Computed values

formula, system, method, remark, "DW migration barrier, defect-free, same wall area [eV]"
Sc in place of Zr at the 180° domain wall on (010) in polar orthorhombic (Pca21) ZrO2, "with the tetragonal pattern kept and the polar layers in register, charge -1, defect at (0, 0, 0) of the non-polar parent's cell, one defect per 54 Å² of wall, wall moving with oxygen staying in its cation tetrahedron", r2SCAN on r2SCAN+rVV10 geometries, not checked against measurements, 0.056
V_O at the 180° (110) domain wall in orthorhombic Pca2_1 Hf₀.₅Zr₀.₅O₂, "with the tetragonal pattern reversed and the polar layers in register, cations ordered in planes that alternate along c, charge +2, defect at (0.25, 0.75, 0.25) of the non-polar parent's cell, 3-fold O site, one defect per 74 Å² of wall, wall moving with oxygen crossing the cation plane", r2SCAN on r2SCAN+rVV10 geometries, not checked against measurements; depends on the cell's width, 0.262
Mg in place of Al paired with a vacancy of N at the 180° domain wall on (10-10) in wurtzite AlN, "the zigzag inversion boundary IDB*, charge +2, defect at (0.333, 0.667, 0) and (0.333, 0.667, -0.5) of the non-polar parent's cell, one defect per 93 Å² of wall, wall moving held flat", HSE06 on r2SCAN+rVV10 geometries, not checked against measurements, 3.071
substitutional Si_Hf defect at the (010) 180° domain wall of Pca2_1 Hf₀.₅Zr₀.₅O₂, "with the tetragonal pattern kept and the polar layers in register, cations ordered in planes that alternate along c, at -2% biaxial strain across the polar axis, charge 0, defect at (0, 0, 0) of the non-polar parent's cell, one defect per 53 Å² of wall, wall moving with oxygen staying in its cation tetrahedron", r2SCAN on r2SCAN+rVV10 geometries, not checked against measurements, 0.078
Hf_Al at the 180° domain wall parallel to (21-30) in hexagonal wurtzite AlN, "IDB* with kinks every 2½ cells, wall stepping by motion of these kinks, +2% biaxial strain perpendicular to the polar axis, charge state +1, one defect per 82 Å² of wall area", r2SCAN on r2SCAN+rVV10 geometries, not checked against measurements, 0.843
t-BaTiO₃ with V_O at the 180° DW on (100), "pseudomorphic to SrTiO₃, q = +2, defect coordinates (0.5, 0, 0.5) referred to the non-polar parent structure, defect coverage of one per 65 Å² of wall, planar wall displacement", LDA on r2SCAN+rVV10 geometries, not checked against measurements; may not be converged with the cell's length, 0.350
Mg_Ga at the 180° domain wall parallel to (10-10) in hexagonal wurtzite GaN, "IDB* zigzag wall, q = -1, 197 Å² of wall per defect, wall kept planar as it moves", r2SCAN+rVV10, not checked against measurements, 6.711
substitutional H_O defect at the (010) 180° domain wall of Pca2_1 Hf₀.₅Zr₀.₅O₂, "X2^- mode changes sign across the DW, polar layers unshifted (locally Pbca), [001] layered cation ordering, q = +1, O_3c site at (0.25, 0.75, 0.25) in the nonpolar reference cell, 1 defect/53 Å² of DW, DW motion by O shifts across the cation plane", r2SCAN+rVV10, not checked against measurements, 0.743
C_N at the 180° domain wall parallel to (21-30) in hexagonal wurtzite AlN, "IDB* with kinks every 2½ cells, wall stepping by motion of these kinks, +4% biaxial strain perpendicular to the polar axis, charge state -1, one defect per 83 Å² of wall area", r2SCAN on r2SCAN+rVV10 geometries, not checked against measurements, 0.678
iron impurity occupying the titanium site at a head-to-tail 90° domain wall parallel to (101) in the tetragonal phase of PbTiO₃, "defect of charge -1 located at (0.5, 0.5, 0.5) in the paraelectric parent cell, one per 89 Å² of wall area", PBEsol on r2SCAN+rVV10 geometries, not checked against measurements; a lower bound, 0.047
N replacing a host O atom at the 180° domain wall lying in the (11-20) plane of ferroelectric LiNbO₃ (R3c), "wall of Y type, charge -1, defect at (0.875, 0.25, 0.625) in the non-polar parent phase's rhombohedral cell, coverage of one defect per 82 Å² of wall", r2SCAN on r2SCAN+rVV10 geometries, not checked against measurements, 0.214
K_Ba at the 180° (100) domain wall in tetragonal BaTiO₃, "pseudomorphic to SrTiO₃, q = -1, defect coordinates (0, 0, 0) referred to the non-polar parent structure, defect coverage of one per 65 Å² of wall, planar wall displacement", HSE06 on r2SCAN+rVV10 geometries, not checked against measurements; may not be converged with the cell's length, 0.413
Sc substituting for Al paired with an N vacancy at the 180° domain wall on (21-30) in wurtzite AlN, "IDB* wall with one kink per 2.5 unit cells, moving by kink propagation, q = +1, defect sites (0.333, 0.667, 0) and (-0.333, 0.333, 0) in the non-polar parent cell, wall area per defect 82 Å²", r2SCAN on r2SCAN+rVV10 geometries, not checked against measurements, 1.027
hydrogen ion (proton) bound to O at the 180° ferroelectric domain wall on (010) in polar orthorhombic (Pca2₁) ZrO₂, "unflipped tetragonal distortion, zero polar-layer shift across the wall, q = +1, defect at x = 0.25, y = 0.25, z = 0.25 of the nonpolar parent cell, 4-fold O site, areal density 1/(54 Å²) on the wall, wall migration with oxygen remaining in the same tetrahedral hole", r2SCAN+rVV10, not checked against measurements, 0.096
vacant N site at the (11-20)-oriented 180° domain wall in w-AlN, "armchair IDB with a defect of charge +1 per 107 Å² of wall, coherent flat-wall migration", r2SCAN+rVV10, not checked against measurements, 2.042
substitutional Y on the Hf site with a paired O vacancy at the 180° domain boundary on the (010) plane in polar Pca2₁ Hf₀.₅Zr₀.₅O₂, "tetragonal distortion in antiphase across a Pbca-like boundary, polar layers not offset, cation planes alternating along the c axis, net charge +1, pair at nonpolar parent coordinates (0, 0, 0) and (-0.25, -0.25, -0.25), O site of coordination number 3, 53 Å² of boundary per pair, boundary motion with O traversing the cation plane", r2SCAN+rVV10, not checked against measurements, 0.743
Al in place of Hf paired with a vacancy of O at the 180° domain wall on (010) in polar orthorhombic (Pca21) Hf0.5Zr0.5O2, "with the tetragonal pattern reversed and the polar layers in register, which is locally Pbca, cations ordered in planes that alternate along c, charge +1, defect at (0, 0, 0) and (-0.25, -0.25, 0.25) of the non-polar parent's cell, 3-fold O site, one defect per 53 Å² of wall, wall moving with oxygen crossing the cation plane", LDA on r2SCAN+rVV10 geometries, not checked against measurements, 0.766
Hf-site Ce at the (011) head-to-tail 90° domain boundary in ferroelectric Pca21 HfO₂, "(a,c,b) twin with b and c interchanged, q = 0, defect site (0, 0, 0) in the nonpolar reference cell, 1 defect per 74 Å² of DW, DW migration with each O staying inside its cation tetrahedron", HSE06 on r2SCAN+rVV10 geometries, not checked against measurements, 0.060
Y in place of Hf at the 180° domain wall on (010) in polar orthorhombic (Pca21) HfO2, "with the tetragonal pattern reversed and the polar layers in register, which is locally Pbca, charge -1, defect at (0, 0, 0) of the non-polar parent's cell, one defect per 53 Å² of wall, wall moving with oxygen crossing the cation plane", r2SCAN on r2SCAN+rVV10 geometries, not checked against measurements, 0.856
Cd in place of Al at the 180° domain wall on (10-10) in wurtzite AlN, "the zigzag inversion boundary IDB*, charge -1, one defect per 93 Å² of wall, wall moving held flat", r2SCAN+rVV10, not checked against measurements, 3.109
boron replacing aluminum paired with oxygen replacing nitrogen at the 180-degree domain wall on (10-10) in wurtzite AlN, "zigzag IDB*, defect charge +1 e, positions (0.333, 0.667, 0) and (0.333, 0.667, -0.5) in fractions of the non-polar parent unit cell, 1 defect/93 Å² of domain wall, wall constrained to stay flat while moving", r2SCAN+rVV10, not checked against measurements, 3.109
substitutional N_O defect at the (110) 180° domain wall of Pca2_1 HfO₂, "with the tetragonal pattern reversed and the polar layers in register, charge -1, defect at (0.25, 0.75, 0.25) of the non-polar parent's cell, 3-fold O site, one defect per 73 Å² of wall, wall moving with oxygen crossing the cation plane", r2SCAN on r2SCAN+rVV10 geometries, not checked against measurements; depends on the cell's width, 0.283
proton bound to O at the 180° domain wall on (11-20) in R3c LiNbO3, "wall of Y type, charge +1, defect at (0.875, 0.25, 0.625) in the non-polar parent phase's rhombohedral cell, coverage of one defect per 82 Å² of wall", r2SCAN on r2SCAN+rVV10 geometries, not checked against measurements, 0.214
substitutional Gd_Hf defect at the (100) 180° domain wall of Pca2_1 Hf₀.₅Zr₀.₅O₂, "with the tetragonal pattern reversed and the polar layers in register, cations ordered in planes that alternate along c, charge -1, defect at (0, 0, 0) of the non-polar parent's cell, one defect per 51 Å² of wall, wall moving with oxygen crossing the cation plane", PBEsol on r2SCAN+rVV10 geometries, not checked against measurements, 0.116